PBEsol predicts that BeCu2BrCl3 (Cm) has a formation energy of -0.83 eV/atom.
MS2 gives Li$_7$Zn (Fm$\bar{3}$m, #225) a formation energy of -0.01 eV/atom.